Zn3AlGa4 (space group R-3m) was studied in r2SCAN (remark: doubtful: the cell and its end members may not have kept one structure), where its ΔH_mix relative to Zn3Ga5 (R-3m) and Zn3Al5 (R-3m) equals 13.96 meV/atom.